(0001) surface of GaN with hydrogen coverage outside the reaction site and a single aluminum atom in the nearest like top-layer position not bonded to that site, reaction NH2* + H* → NH3(g) (recombinative desorption) at two neighbouring top atoms (Ga-NH2 and Ga-H), H on three top atoms in four, 1.05 nm² cell
functional: r2SCAN+rVV10
remark: the surface rearranged as it relaxed
transition-state interatomic distance of the N–H bond made in the reaction: 1.42 Å
d(Ga–H) at the TS (bond cleaved): 1.82 Å
d(Ga–N) at the TS (bond cleaved): 1.93 Å
lower limit of the transition-state imaginary frequency: 1207 cm⁻¹